Hf4CuGa3 [Pmm2]
functional: DFT-r2SCAN
shortest Cu–Ga distance: 2.46 Å
distance between nearest gallium atoms: 2.49 Å
shortest Hf–Cu distance: 2.74 Å
shortest Hf–Ga distance: 2.77 Å